First-principles data

1. rhombohedral Ba4SSe3 [R-3m]: PET-MAD-S 1.6 (machine-learned potential) E_form -2.43 eV per atom